DFT results

Crystal, Space group, Case, Method, Remark, Result
Au4In2Sb, R-3m, "(11-20) surface, 7.2 Å film", PBEsol, -, DOS near EF (about ±0.2 eV) 0.402 states/eV per atom
Ta8Ir, "I4/mmm, No. 139", -, r2SCAN, -, DOS near EF (about ±0.4 eV) 0.888 states/eV per atom
IrCoCuSi, "F-43m, No. 216", "Au-for-Cu substitution, 1 in 8", PBEsol, -, substitution energy 1.84 eV
U2SbN2, "P-3m1, No. 164", "Se-for-Sb substitution, 1 in 6", MACE-MPA-0 (machine-learned potential), -, substitution energy -1.61 eV
AgAl5Se8, "P-42m, No. 111", -, r2SCAN, -, electron band mass 0.23 m_0
Al3GaSb4O16, "C2, No. 5", -, r2SCAN, -, V/N 10.2 Å^3/atom
RbCrI3, "C2/m, No. 12", "(100)-oriented surface, 20.4 Å film", HSE12, -, magnetization M 0.80 μ_B/atom
Sc2HfIn3, "P4/mmm, No. 123", "(110)-oriented surface, 6.7 Å film", HSE12s, -, DOS near EF (about ±0.2 eV) 0.707 states/eV per atom
K2IrO4, "C2/m, No. 12", -, SevenNet-0 (machine-learned potential), -, bulk modulus 47 GPa
ordered Ba0.875Ca0.125, "Fm-3m, No. 225", "neutral Ba-on-Ca antisite defect, 32-atom cell, Ba-rich", rev-vdW-DF2, -, E_form -0.11 eV
KGeNO, "Pca21, No. 29", "(100)-oriented surface, 5.7 Å film", PBEsol, -, surface energy per unit area 0.82 J/m^2
AgCu3Al12, "Fmmm, No. 69", "Pd-for-Cu substitution (next to 4 Ag and 8 Al), 1 in 6", r2SCAN+rVV10, -, substitution energy -1.33 eV
ScHf3N2, "P-3m1, No. 164", "neutral H in an interstitial position, 36-atom cell", LDA, -, DOS near EF (about ±0.4 eV) 0.706 states/eV per atom
BaSr7Ti8O24, "Pm-3m, No. 221", "La-for-Sr substitution (site 3 of 3), 1 in 7", PBEsol, -, calculated largest gap near EF 2.050 eV; calculated occupied-unoccupied gap 0.000 eV
nickel rhodite, "I41/amd, No. 141", -, PBEsol, -, DOS near EF (about ±0.4 eV) 0.605 states/eV per atom; degree of spin polarisation around EF -65.19 %; largest atomic spin magnetic moment 1.267 μB
Sc3UCo6Ge2, "P3m1, No. 156", -, WC, -, DOS near EF (about ±0.4 eV) 1.095 states/eV per atom
Li2UN2, P-3m1, "(10-11) surface, 10.5 Å film", SCAN+rVV10, -, magnetization M 0.40 μ_B/atom
RhB, P63/mmc, "neutral B vacancy, 32-atom cell, B-rich", r2SCAN, -, E_form 0.63 eV
Sn11Si, "C2, No. 5", -, PBEsol, -, ΔEf 0.07 eV/atom
ZrMoCN, "P3, No. 143", "Sn-for-Zr substitution (3-fold site), 1 in 9", revTPSS, doubtful: it includes the strain energy of another functional's geometry, substitution energy 2.76 eV
Ir3Ni7, C2/m, "neutral Ni vacancy (site 2 of 4), 30-atom cell, Ir-rich", PBEsol, -, E_form 1.90 eV
HfIrCoIn, "F-43m, No. 216", "(110)-oriented surface, 6.7 Å film", PBEsol+SOC, -, surface energy per unit area 1.86 J/m^2
Y3LuSi4, "Cm, No. 8", -, PBEsol, -, ΔEf -0.91 eV/atom
Cu5Ge, "C2/m, No. 12", "(100)-oriented surface, 11.4 Å film", HSE12s, doubtful: it includes the strain energy of another functional's geometry, surface energy per unit area 1.25 J/m^2